## F on O's site in amorphous In-Ga-Zn oxide (In:Ga:Zn = 2:1:2)
DFT-HSE06 results
remark: a learned potential made the glass; not checked against measurements; some of the neutral vacancies are shallow in r2SCAN, and may ionise in a larger cell
standard deviation over sites of the Fermi level, counted upwards from the conduction band minimum, at which the ion takes two electrons and parts into a neutral O vacancy and a distant ion (charge +1): 0.22 eV